DFT results

a free-standing (011) film of 8 cation layers cut from polar orthorhombic (Pca21) Hf0.5Zr0.5O2, polar axis c, Hf and Zr in alternate planes, with 1 NH3 taken up on each face per 37 Å² cell | r2SCAN+rVV10 (remark: not checked against measurements; includes the effect of the field from its faces' net charge; it may have no barrier to the lower form; only metastable) | surface excess energy per unit area relative to the parent crystal and gaseous NH₃ at 0 K, averaged over both sides 1.430 J/m² | total energy referenced to the bulk monoclinic (P21/c) crystal and isolated NH₃ molecules at T = 0 K 456.7 meV per cation | energy relative to the most stable structure found for this film 57 meV per cation
RhO(CH₂CHCH₂)(ads) → Rh(CH₂CHCH₂)(ads) + O(ads) on the Rh(111) surface | rev-vdW-DF2 | length of the breaking Rh-O bond in the transition state 2.77 angstrom | ν‡ (magnitude of the imaginary frequency, fixed slab) 23 cm⁻¹ | Q_ads^TS (Bader, net) -0.50 e | ZPE correction to Ea,fwd -0.01 eV
Lu-substituted Pbca ZrO₂ (antipolar orthorhombic), Lu/(all cations) = 18.8%, compensating O vacancy site fraction = 4.69%, cell and ions relaxed to zero stress, single Zr₂₆Lu₆O₆₁ SQS cell | r2SCAN+rVV10 (remark: a more distorted form of the stress-free antipolar phase is lower) | average effective coordination number of Lu 6.3 | mean Lu bond length 2.230 angstrom | average effective coordination number of Zr 6.6 | mean Zr bond length 2.140 angstrom | average effective coordination number of O 3.4 | mean O bond length 2.154 angstrom
the gas-phase dissociation TiF2(OH)⁻ → TiF2⁻ + OH | ωB97M-V//ωB97X-D3(BJ) (remark: not checked against measurements) | 0 K dissociation energy 4.76 eV
charge-compensated Gd/Si co-doped polar orthorhombic ZrO₂ (Pca2_1) with Gd on 6.25% and Si on 3.12% of cation sites and vacancies on 1.56% of O sites, cell and ions relaxed to zero stress, single Zr₂₉Gd₂SiO₆₃ SQS cell | r2SCAN+rVV10 | density 6.056 g/cc | effective phonon frequency of the polar modes 282 cm⁻¹
tetragonal PbZr₀.₅Ti₀.₅O₃(001) thin film (space group P4mm) with platinum (001) top and bottom electrodes shorted together, 17 cation planes thick, ending in PbO, ordered alloy, fcc Pt strained to fit the film, abrupt single-domain model, planes counted from the interface that the polarization points away from | r2SCAN+rVV10 (remark: not checked against measurements) | layer-averaged cation Bader charge (cation layer 13) 1.40 e | layer-averaged cation Bader charge (cation layer 14) 2.46 e | layer-averaged cation Bader charge (cation layer 15) 1.40 e | layer-averaged cation Bader charge (cation layer 16) 2.45 e | layer-averaged cation Bader charge (cation layer 17) 1.12 e
diamond cubic Si, K_Si defect | HSE06 | shortest K–Si separation, defect charge +1 2.98 angstrom | off-center distance of the K dopant, charge state +1 0.75 angstrom | shortest K–Si separation, defect charge 0 2.77 angstrom | off-center distance of the K dopant, charge state 0 1.27 angstrom | shortest K–Si separation, defect charge -1 2.77 angstrom | off-center distance of the K dopant, charge state -1 1.29 angstrom
initially bare α-MoO3(010), after replacing 10.8 O per nm² by 2 F each, 1.29 nm² cell | RPBE//r2SCAN+rVV10 (remark: a rebuilt layer, which a real surface needn't reach; the slab may be too thin) | change in vacuum level on surface modification, aligned to the potential in the slab interior -1.38 eV
bare monoclinic HfO2(-111), reaction HfCp(NMe2)3 → Hf(C5H5)(NMe2)2* + NMe2* (dissociative adsorption), 1.31 nm² cell | RPBE//r2SCAN+rVV10 (remark: not checked against measurements) | reaction energy ΔE, separated reactants → product 0.87 eV | E_rxn at the most stable site found (product vs. separated reactants) -0.04 eV
aqueous conversion of [Co(C3H4N2)(OH)(H2O)4]²⁺ (octahedral, singlet, ligand bound by 1 ring N, protonated at ring N) to [Co(C3H3N2)(H2O)5]²⁺ (octahedral, quintet, ligand bound by 1 ring N), balanced by liquid water; ligand, in any protonation state: pyrazole | ωB97M-V/SMD//B3LYP-D4 with no outer waters (remark: not checked against measurements) | standard ΔG at 25 °C 15.4 kJ mol⁻¹
bare NiSi(010), in the setting Pnma, whose b is the shortest axis, surface Ni atom (bonded to 4 Si, and to C and Al of the adsorbate; 0.4 Å above the adsorbate-free surface's top heavy atom) beside intact adsorbed AlEt3, coverage 0.89 per nm² | r2SCAN ΔSCF on r2SCAN+rVV10 geometries (remark: its lab check passed, but had no case like this; the thin slab distorts; the surface is metastable, as it has a lower form; at best metastable, as a reacted form is lower) | Ni 2p3/2 CLS relative to the substrate component -0.52 eV | Ni 2p3/2 XPS shift due to initial-state effects, measured from the substrate's own peak -0.50 eV | core-hole screening contribution to the Ni 2p3/2 BE shift relative to the substrate signal -0.02 eV
Lu-substituted wurtzite AlN (16.7% cation-site substitution), (0001) growth plane, +2% biaxial strain, disorder represented by a single quasi-random Al₄₀Lu₈N₄₈ supercell | r2SCAN (remark: the same calculation in HSE06 missed its lab check) | computed bandgap (counting any defect levels) 3.9 eV
clean Ru(0001), reaction Ru(EtCp)2 → C14H17Ru* + H* (by C-H scission; Ru(EtCp)2 = bis(ethylcyclopentadienyl)ruthenium) at a full inhibitor layer of 1,2-ethanedithiol (bound by ethanedithiol → C2H5S2* + ½ H2; 3.2 per nm²), at a gas pressure of 10 Pa, in a 1.57 nm² simulation cell | transition-state theory on r2SCAN+rVV10 (remark: not checked against measurements; the inhibitors move aside, over an unknown barrier; with estimated vibrations) | Arrhenius activation energy of the reaction from the adsorbed state at 250 °C 0.90 eV | log10 of the forward prefactor in s⁻¹ at 250 °C, with the adsorbed state as the initial state 12.8 | lg(k/s⁻¹) for the reaction starting from the adsorbed state, 250 °C 4.2 | base-10 logarithm of the reactive sticking coefficient, 250 °C -7.5
Cd1 Ru1 Y4 (space group F4̄3m), geometry optimized at the r²SCAN level | r2SCAN + spin-orbit coupling | average Fermi velocity 1.16 ×10⁵ m/s
Ti(CH₂)Cl₃* on Si-terminated TiSi₂(021) (C49 phase, cell with a < c < b) | rev-vdW-DF2 | d(C–H) in the adsorbate 1.11 angstrom | longest titanium-chlorine bond length in the adsorbate 2.42 angstrom
gas-phase bond fission of CH₃OO yielding OCH₃ + O, parent molecule: methylperoxyl radical | B2GP-PLYP-D3(BJ)//ωB97X-D3(BJ) (remark: not checked against measurements) | bond dissociation energy (BDE) at 0 K 2.45 eV
the gas-phase dissociative ionization e⁻ + BH(OEt) → BH⁺ + OEt + 2 e⁻ | ωB97M-V//ωB97X-D3(BJ) (remark: not checked against measurements; a structure keeps a stray imaginary mode) | 0 K thermochemical limit for the reaction 14.73 eV
gaseous InHBr2, name: dibromohydridoindium | ωB97M-V without VV10//ωB97X-D3(BJ) (remark: not checked against measurements) | average static electronic dipole polarizability 12.0 Å3
clean α-Al₂O₃(0001), surface O atom (bonded to 3 Al, and to Mo of the adsorbate; 0.2 Å below the adsorbate-free surface's top heavy atom) beside the adsorbed product of the step MoF6 → MoF5* + F*, coverage = 0.73/nm2 | r2SCAN ΔSCF on r2SCAN+rVV10 geometries (remark: its lab check passed, but had no case like this; the product may have lower forms) | O 1s XPS shift due to initial-state effects, measured from the substrate's own peak 1.79 eV
bare CoSi₂(111) slab whose topmost trilayer is Si–Co–Si, C atom (in CH3; bonded to 3 H, and to Si of the surface) of reacted AlMe2(OiPr) (split into C4H10AlO (on Co and Si) and CH3 (on Si)), coverage = 0.91/nm2 | RPBE ΔSCF on r2SCAN+rVV10 geometries (remark: its lab check passed, but had no case like this; other products may be lower) | EB(C 1s) (EF = 0, calibrated to one experimental line) 283.49 eV
wurtzite GaN with 16.7% Mg and 16.7% Hf on the cation sublattice, σ = 0, Ga₃₂Mg₈Hf₈N₄₈ SQS (one configuration), homogeneous P reversal, wurtzite → h-BN-like → inverted wurtzite | r2SCAN+rVV10 (remark: this method missed its lab check; real films switch at far lower fields) | intrinsic switching field from the maximum slope of the energy path, forward 21.8 MV/cm | theoretical intrinsic coercivity from the steepest slope of the polarization-reversal path, backward 22.6 MV/cm
pair of neutral S and Cd atoms in vacuum, cadmium projectile, sulfur target at rest, energies in the laboratory system, classical scattering by the repulsive branch of the lowest state identified | scalar-relativistic r2SCAN (remark: not checked against measurements) | elastic stopping cross section at 451 eV 600 eV Å² | elastic stopping cross section at 1352 eV 1110 eV Å² | elastic stopping cross section at 4506 eV 1980 eV Å² | elastic stopping cross section at 13519 eV 2870 eV Å²
amorphous SiO2 with 4.1 OH per nm², etch step (*O)SiF3 + HF(g) → *OH + SiF4(g) (HF breaking the last Si-O back bond; once the site has reacted with 2 HF), at a site where one Si atom starts bonded to F at 1.56, F at 1.57, F at 1.57, O at 1.60 Å, 1.45 nm² cell | rev-vdW-DF2//r2SCAN+rVV10 (remark: not checked against measurements; a better way to the gas may need less; one patch of a glass that a learned potential made; one site of one small amorphous model; the surface is metastable, as it has a lower form) | desorption energy (E_des) of the gas-phase product 0.31 eV
amorphous Ta₂O₅ with 4.7 OH per 100 Å² of surface, reaction O-[C3H9Si]* + MoO2Cl2 → O-MoOCl2(O[C3H9Si])* at a full inhibitor layer of (dimethylamino)trimethylsilane (bound by SiMe3(NMe2) + H* → SiC3H9* + C2H7N; 3.9 per nm²), less one molecule per cell,, in-plane cell area 1.27 nm² | r2SCAN+rVV10 (remark: one patch of a glass that a learned potential made; the slab has a lower form) | transition-state Si-O distance of the reacting pairs, shorter of the two 1.98 angstrom | longer of the two Si-O distances involved in the reaction at the transition state 2.11 angstrom | reacting Mo-O distance at the transition state 2.16 angstrom
aqueous-phase C₃H₆NO₂⁻, singlet; ligand, in any protonation state: β-alaninate | B3LYP-D4/C-PCM with no outer waters | highest harmonic frequency 3560 cm⁻¹
beta-Ga₂O₃ (space group C2/m), (V_O–N_O) defect complex, charge +2, spin 1/2, on the O site with 4 Ga at a mean 2.01 Å and the O site with 3 Ga at a mean 1.87 Å, about C1 symmetry, nucleus: Ga with 4 O at 1.83 to 1.87 Å, 3.33 Å from the atom with the most spin | HSE06 (remark: the isotropic part lacks core polarization) | isotropic hyperfine parameter a(⁶⁹Ga) -7.33 MHz | Ga-69 dipolar hyperfine constant A_dip (A∥ = A_iso + 2A_dip) 0.43 MHz
polar orthorhombic (Pca21) HfO2 with Te on 3.12% of the cation sites, stress-free, one quasi-random Hf31TeO64 cell | HSE06 (remark: not checked against measurements) | a-axis lattice parameter 5.257 angstrom | lattice constant b 5.043 angstrom | c-axis lattice constant 5.068 angstrom
gaseous Zr(SH)4, name: tetrakis(sulfanyl)zirconium | ωB97M-V//ωB97X-D3(BJ) | weight of S-centered 3p orbitals in the vertical-ionization hole orbital 95 % | root-mean-square radius of the orbital emptied on vertical ionisation 2.3 angstrom
pair of neutral Xe and Ba atoms in vacuum, Φ = V/VC, with VC the bare-nucleus Coulomb repulsion, lowest electronic state found | scalar-relativistic r2SCAN (remark: not checked against measurements) | screening function of the repulsive pair potential at 2.4 Å 0.000238 | screening function of the repulsive pair potential at 2.6 Å 0.000137 | screening function of the repulsive pair potential at 2.8 Å 7.86e-05 | screening function of the repulsive pair potential at 3 Å 4.61e-05 | screening function of the repulsive pair potential at 3.25 Å 2.56e-05 | screening function of the repulsive pair potential at 3.5 Å 1.62e-05
pair of neutral W and Ir atoms in vacuum, ΔE = E_pair − ΣE_atom, lowest electronic state identified | scalar-relativistic PBE0 (remark: not checked against measurements; lacks spin-orbit coupling, which matters here) | interaction energy ΔE_int at 1.1 Å 171.3 eV | interaction energy ΔE_int at 1.2 Å 102.7 eV | interaction energy ΔE_int at 1.3 Å 60.34 eV | interaction energy ΔE_int at 1.4 Å 34.15 eV | interaction energy ΔE_int at 1.5 Å 18.03 eV | interaction energy ΔE_int at 1.6 Å 8.173 eV
pair of neutral Rh and La atoms in vacuum, ΔE = E_pair − ΣE_atom, lowest electronic state identified | scalar-relativistic PBE0 (remark: not checked against measurements) | interaction energy ΔE_int at 0.8 Å 669.9 eV | interaction energy ΔE_int at 0.9 Å 416.1 eV | interaction energy ΔE_int at 1 Å 253.7 eV | interaction energy ΔE_int at 1.1 Å 153.0 eV | interaction energy ΔE_int at 1.2 Å 91.34 eV | interaction energy ΔE_int at 1.3 Å 53.54 eV
gas-phase reaction MoCl5(NEt2) → MoCl5 + NEt2 | a collision-limit estimate on ωB97M-V//PBE0-D3(BJ) (remark: not checked against measurements; unsure, as CCSD(T) disagrees; spin-contaminated) | log10 of the upper limit to the high-pressure-limit rate constant (s⁻¹) at 200 °C 8.3 | log10 of the upper limit to the high-pressure-limit rate constant (s⁻¹) at 300 °C 10.3 | log10 of the upper limit to the high-pressure-limit rate constant (s⁻¹) at 400 °C 11.7